Simulation summary

Q: What does rev-vdW-DF2 give for an ordered monolayer of the thiol C6H6S (R-SH → RS* + H*, R = phenyl, H* on a surface anion) on pristine α-Al₂O₃(0001) (areal density 2.56 nm⁻², 1-molecule supercell)?
A: The average number of bonds formed with the substrate is 2 per molecule, the bond distance between the adsorbate S and the surface Al is 2.30 Å and the bond distance between the adsorbate C and the surface Al is 2.38 Å.

Q: What does RPBE at r²SCAN's lattice give for N on O's site next to Na on Mg's site in MgO (Fm-3m) (charge +3, C1 symmetry, local vibrational mode: the highest of 3) (remark: its lab check passed, but had no case like this)?
A: The harmonic vibrational wavenumber is 937 1/cm.